{"formula": "ordered Hf0.5Zr0.5O2", "sg": "P21, no. 4", "case": "Pd at an interstitial site (Pd_i), ordered alloy", "xc": "r2SCAN with HSE06 band edges", "remark": "a lower state may be missing; less sure for a partly filled d or f shell; an unsure finite-size correction; a charge may not be stable; the host's gap may be too narrow", "(4+/3+) transition level above the valence band [eV]": 1.21, "(4+/3+) transition level below the conduction band [eV]": 4.49}
{"formula": "alpha-quartz GeO2", "sg": "P3121", "case": "interstitial Pt", "xc": "r2SCAN with HSE06 band edges", "remark": "a lower state may be missing; spin-orbit coupling matters here, and is left out; less sure for a partly filled d or f shell; a charge may not be stable; the host's gap may be too narrow", "(+/0) donor level above the valence band [eV]": 2.92, "(+/0) donor level below the conduction band [eV]": 2.57}
{"formula": "diamond cubic Si", "sg": "Fd-3m", "case": "Al on Si's site next to Pt on Si's site, in its lowest form at each charge", "xc": "hybrid DFT (HSE06)", "remark": "the spin is unsure", "(0/−) acceptor level above the valence band [eV]": 0.64, "pressure coefficient of ε(0/-1) − E_V [meV/GPa]": -8, "pressure derivative of the (0/-1) level depth below the conduction-band minimum [meV/GPa]": -10}
{"formula": "gallium nitride", "case": "defect pair of a Cd dopant on a Ga site and a missing Ga atom (Cd_Ga–v_Ga), total magnetic moment 3 μB for q = -1 and 2 μB for q = -2", "xc": "hybrid DFT (HSE06)", "remark": "the spin is unsure; the pair isn't bound at some charges", "(−/2−) double acceptor level above the valence band [eV]": 1.72, "(−/2−) double acceptor level below the conduction band [eV]": 1.50}
{"formula": "monoclinic HfO2", "sg": "P21/c", "case": "Nb on Hf's site next to interstitial O, in its lowest form at each charge", "xc": "hybrid DFT (HSE06)", "remark": "not checked against measurements", "(−/2−) double acceptor level above the valence band [eV]": 4.24, "pressure coefficient of ε(-1/-2) − E_V [meV/GPa]": 20, "pressure derivative of the (-1/-2) level depth below the conduction-band minimum [meV/GPa]": -19}
{"formula": "rhombohedral molybdenum disulfide", "case": "Bi dopant on a Mo site (Bi_Mo)", "xc": "r2SCAN+rVV10 with HSE06 band edges", "remark": "spin-orbit coupling matters here, and is left out; a charge may not be stable; this method missed its lab check", "(−/2−) double acceptor level above the valence band [eV]": 1.19, "(−/2−) double acceptor level below the conduction band [eV]": 0.24}
{"formula": "gallium phosphide", "case": "K dopant on a Ga site (K_Ga)", "xc": "DD-RSH-CAM", "(−/2−) double acceptor level above the valence band [eV]": 1.30, "(−/2−) double acceptor level below the conduction band [eV]": 1.02}
{"formula": "4H-silicon carbide", "case": "defect pair of a B dopant on a C site and a Mg dopant on a Si site (B_C–Mg_Si), Si on h and C on k, m = 2 μB at charge +1, m = 1 μB at charge 0, q = +1 in a metastable configuration", "xc": "HISS", "remark": "one charge is never the lowest (negative U); this method missed its lab check", "(+/0) donor level above the valence band [eV]": 0.44, "(+/0) donor level below the conduction band [eV]": 3.24}
{"formula": "bixbyite In2O3", "sg": "Ia-3", "case": "Zr on In's site next to interstitial O, in its lowest form at each charge", "xc": "DD-r2SCAN", "remark": "the pair may not be bound; not checked against measurements", "(2+/+) double donor level above the valence band [eV]": 0.66, "pressure coefficient of ε(+2/+1) − E_V [meV/GPa]": -18, "pressure derivative of the (+2/+1) level depth below the conduction-band minimum [meV/GPa]": 54}
{"formula": "ordered Ga0.5Al0.5Sb", "sg": "P-4m2, no. 115", "case": "N at an interstitial site (N_i), ordered alloy", "xc": "DD-RSH-CAM", "remark": "a lower state may be missing; spin-orbit coupling matters here, and is left out; a charge may not be stable; this method missed its lab check", "(+/0) donor level above the valence band [eV]": 0.02, "(+/0) donor level below the conduction band [eV]": 1.14}
{"formula": "ordered Mg0.25Zn0.75Se", "sg": "P-43m, no. 215", "case": "Ru at an interstitial site (Ru_i), ordered alloy", "xc": "hybrid DFT (HSE06)", "remark": "a lower state may be missing; less sure for a partly filled d or f shell; the host's gap may be too narrow; this method missed its lab check", "(2+/+) double donor level above the valence band [eV]": 1.06, "(2+/+) double donor level below the conduction band [eV]": 1.58, "(+/0) donor level above the valence band [eV]": 1.78, "(+/0) donor level below the conduction band [eV]": 0.86}
{"formula": "aluminum nitride", "case": "defect pair of a Ge dopant on an Al site and a missing N atom (Ge_Al–v_N), net spin moment: 1 μB for charge -1, 0 μB for charge -2, metastable defect configuration for charge -1", "xc": "DD-r2SCAN", "remark": "one charge is never the lowest (negative U)", "(−/2−) double acceptor level above the valence band [eV]": 4.68, "(−/2−) double acceptor level below the conduction band [eV]": 1.97}
{"formula": "HfSiO4", "sg": "I41/amd", "case": "Ru on Si's site", "xc": "hybrid DFT (HSE06)", "remark": "less sure for a partly filled d or f shell; the host's gap may be too narrow", "(3−/4−) transition level above the valence band [eV]": 6.25, "(3−/4−) transition level below the conduction band [eV]": 1.00}
{"formula": "ferroelectric lithium niobate", "sg": "R3c, no. 161", "case": "Sc dopant on a Li site (Sc_Li)", "xc": "DD-RSH-CAM", "remark": "less sure for a partly filled d or f shell", "(2+/+) double donor level above the valence band [eV]": 5.15, "(2+/+) double donor level below the conduction band [eV]": 1.04}
{"formula": "ordered Mg0.5Zn0.5Se", "sg": "P-4m2, no. 115", "case": "Er dopant on a Mg site (Er_Mg), ordered alloy", "xc": "HSE06 + a hydrogenic model with r2SCAN's band mass", "remark": "the host's gap may be too narrow; this method missed its lab check; 4f levels left out", "(+/0) donor level above the valence band [eV]": 2.90, "(+/0) donor level below the conduction band [eV]": 0.04}
{"formula": "cubic Y2O3", "sg": "Ia-3", "case": "Al on Y's site next to Zr on Y's site, in its lowest form at each charge", "xc": "DD-r2SCAN", "remark": "its two charges lie on unlike sites or axes; not checked against measurements", "(+/0) donor level above the valence band [eV]": 5.80, "pressure coefficient of ε(+1/0) − E_V [meV/GPa]": 13, "pressure derivative of the (+1/0) level depth below the conduction-band minimum [meV/GPa]": 16}
{"formula": "silicon carbodiimide nitride", "sg": "Aea2, no. 41", "case": "Ru dopant on a Si site (Ru_Si)", "xc": "r2SCAN with HSE06 band edges", "remark": "less sure for a partly filled d or f shell; an unsure finite-size correction; the carriers may be the host's own; a charge may not be stable; the host's gap may be too narrow", "(2−/3−) triple acceptor level above the valence band [eV]": 5.12, "(2−/3−) triple acceptor level below the conduction band [eV]": 0.66}
{"formula": "zinc-blende AlP", "sg": "F-43m", "case": "interstitial Pt", "xc": "G0W0@r2SCAN + r2SCAN relaxation energies", "remark": "a lower state may be missing; spin-orbit coupling matters here, and is left out; less sure for a partly filled d or f shell; not converged with the cell's size; not checked against measurements", "(+/0) donor level above the valence band [eV]": 0.62}
{"formula": "Ga atom inserted into amorphous La2O3", "case": "energetically preferred site of each cell, arithmetic mean over cells", "xc": "HSE06 on r2SCAN geometries", "remark": "not checked against measurements; a learned potential made the glass; charge or spin leaves the guest in some cells; this method may prefer other sites; a charge between them is left out, as it didn't stay on the guest", "(3+/+) transition level above the valence band [eV]": 3.40}
{"formula": "InAlP2", "sg": "P-4m2", "case": "Pt on In's site", "xc": "G0W0@r2SCAN + r2SCAN relaxation energies", "remark": "spin-orbit coupling matters here, and is left out; less sure for a partly filled d or f shell; a charge may not be stable; not converged with the cell's size; not checked against measurements", "(2+/+) double donor level above the valence band [eV]": 0.08}
{"formula": "cubic scandium oxide", "sg": "Ia-3, no. 206", "case": "Zr dopant on a Sc site (Zr_Sc), Sc site with O coordination number 6 and average bond distance 2.12 Å, supercell moment 1 μB for charge 0, 0 μB for charge -1", "xc": "DFT (r2SCAN)", "remark": "one charge is never the lowest (negative U); this method missed its lab check", "(0/−) acceptor level above the valence band [eV]": 4.38, "(0/−) acceptor level below the conduction band [eV]": 0.05}
{"formula": "c-boron nitride", "case": "defect pair of a Mg dopant on a B site and a missing N atom (Mg_B–v_N), global-minimum configuration found for each charge state", "xc": "DD-r2SCAN", "remark": "not checked against measurements", "(0/−) acceptor level above the valence band [eV]": 4.95, "pressure coefficient of ε(0/-1) − E_V [meV/GPa]": 2, "pressure derivative of the (0/-1) level depth below the conduction-band minimum [meV/GPa]": 2}
{"formula": "gallium arsenide", "case": "defect pair of an As antisite on the Ga site and a B dopant on a Ga site (As_Ga–B_Ga), global-minimum configuration found for each charge state", "xc": "DFT (r2SCAN)", "(2+/+) double donor level above the valence band [eV]": 0.10, "pressure coefficient of ε(+2/+1) − E_V [meV/GPa]": 4, "pressure derivative of the (+2/+1) level depth below the conduction-band minimum [meV/GPa]": 106}
{"formula": "alpha-alumina", "sg": "R-3c, no. 167", "case": "In dopant on an Al site (In_Al), total magnetic moment 0 μB for q = 0 and 1 μB for q = -1", "xc": "hybrid DFT (HSE06)", "remark": "one charge is never the lowest (negative U)", "(0/−) acceptor level above the valence band [eV]": 7.46, "(0/−) acceptor level below the conduction band [eV]": 0.66}
{"formula": "Pb_Ga in free-standing monolayer GaS", "xc": "r2SCAN+rVV10", "remark": "such values missed their lab check", "(+/0) donor level above the valence band [eV]": 1.40, "(+/0) donor level below the conduction band [eV]": 1.41, "charge-state transition energy E(+1/0) on the absolute vacuum scale [eV]": -5.09, "(0/−) acceptor level above the valence band [eV]": 2.08, "(0/−) acceptor level below the conduction band [eV]": 0.72, "charge-state transition energy E(0/-1) on the absolute vacuum scale [eV]": -4.41}
{"formula": "ordered AlSb0.5As0.5", "sg": "P-4m2, no. 115", "case": "N at an interstitial site (N_i), ordered alloy", "xc": "r2SCAN+rVV10 with HSE06 band edges", "remark": "a lower state may be missing; spin-orbit coupling matters here, and is left out", "(+/0) donor level above the valence band [eV]": 0.35, "(+/0) donor level below the conduction band [eV]": 0.98, "(0/2−) transition level above the valence band [eV]": 0.93, "(0/2−) transition level below the conduction band [eV]": 0.40}
{"formula": "hexagonal lanthanum oxide", "case": "C dopant on an O site (C_O), net spin moment: 0 μB for charge +6, 1 μB for charge +5, metastable defect configuration for charge +6", "xc": "DD-r2SCAN", "remark": "one charge is never the lowest (negative U); an unsure charge correction", "(6+/5+) transition level above the valence band [eV]": 3.21, "(6+/5+) transition level below the conduction band [eV]": 2.82}
{"formula": "alpha-quartz SiO2", "sg": "P3221", "case": "S on O's site next to interstitial H, net spin 1 μB at charge 0 and 0 μB at charge -1, in a metastable form at charge -1", "xc": "DFT (r2SCAN)", "remark": "one charge is never the lowest (negative U); this method missed its lab check", "(0/−) acceptor level above the valence band [eV]": 3.96, "(0/−) acceptor level below the conduction band [eV]": 2.65}
{"formula": "zinc oxide", "case": "defect pair of a Na dopant on a Zn site and a missing O atom (Na_Zn–v_O), total magnetic moment 0 μB for q = +1 and 1 μB for q = 0", "xc": "DFT (r2SCAN)", "remark": "one charge is never the lowest (negative U); one charge would lose its carrier to a band; this method missed its lab check", "(+/0) donor level above the valence band [eV]": 1.42, "(+/0) donor level below the conduction band [eV]": -0.16}
{"formula": "ordered GeSe0.75S0.25", "sg": "P-1, no. 2", "case": "W dopant on a Ge site (W_Ge), ordered alloy, Wyckoff position 2i with 1 S and 2 Se neighbors at an average distance of 2.53 Å", "xc": "G0W0@r2SCAN + r2SCAN+rVV10 relaxation energies", "remark": "spin-orbit coupling matters here, and is left out; less sure for a partly filled d or f shell; not converged with the cell's size; not checked against measurements", "(−/2−) double acceptor level above the valence band [eV]": 1.25}
{"formula": "germanium", "case": "defect pair of a substitutional P impurity and a substitutional P impurity (P_Ge–P_Ge), total magnetic moment 0 μB for q = +2 and 1 μB for q = +1", "xc": "hybrid DFT (HSE06)", "remark": "the pair isn't bound at some charges", "(2+/+) double donor level above the valence band [eV]": 0.22, "(2+/+) double donor level below the conduction band [eV]": 0.57}
{"formula": "β-silicon nitride", "sg": "P63/m, no. 176", "case": "defect pair of an O dopant on a N site and a missing N atom (O_N–v_N), first N site 3-coordinate by Si, mean 1.73 Å, second N site 3-coordinate by Si, mean 1.74 Å, spin-only moments 0 μB (charge 0) and 1 μB (charge -1), charge -1 in a higher-lying local minimum", "xc": "DD-r2SCAN", "(0/−) acceptor level above the valence band [eV]": 5.08, "(0/−) acceptor level below the conduction band [eV]": 1.87}